Compound; Space group; System; Functional; Remark; Result
rhombohedral perovskite LAO; -; V(O)–V(O) complex, charge 0, atom: O with 2 Al at 1.89 to 1.92 Å and 4 La at 2.57 to 2.79 Å, 2.7 Å from the defect; PBEsol ΔSCF on r²SCAN geometries; such values missed their lab check; O 1s core-electron binding energy shift (ΔCEBE) relative to the pristine lattice 0.04 eV
amorphous mixed oxide of indium, gallium and zinc in the atomic proportions 2:3:1; -; O atom (neighbours Ga at 1.83 Å (which has 4 O), Ga at 1.86 Å (4 O), Ga at 1.92 Å (5 O)), defect-free, quenched sample 8; HSE06 ΔSCF on r²SCAN geometries; "not checked against measurements; a learned potential made the glass"; O 1s binding energy relative to the average for oxygen in the defect-free film 0.42 eV
amorphous mixed oxide of indium, gallium and zinc in the atomic proportions 2:1:2; -; O atom (neighbours Ga at 1.95 Å (which has 5 O), Zn at 1.96 Å (4 O), Zn at 2.00 Å (4 O), In at 2.10 Å (4 O)), defect-free, quenched sample 7; LAK ΔSCF on r²SCAN geometries; "not checked against measurements; a learned potential made the glass"; O 1s binding energy relative to the average for oxygen in the defect-free film 0.56 eV
bixbyite In2O3; Ia-3; Ge on In's site next to Zn on In's site, charge 0, on the In site with 6 O at 2.18 Å and the In site with 6 O at 2.13 to 2.23 Å, atom: O with 1 Ge at 1.88 Å and 2 In at 2.15 to 2.21 Å, 1.9 Å from the defect; r²SCAN ΔSCF; such values missed their lab check; "O 1s core-electron binding energy shift (ΔCEBE) relative to the pristine lattice -0.15 eV; initial-state contribution to the O 1s core-level shift relative to the perfect crystal -0.22 eV; ΔE_B(O 1s) due to final-state effects (vs. the pristine host) 0.07 eV"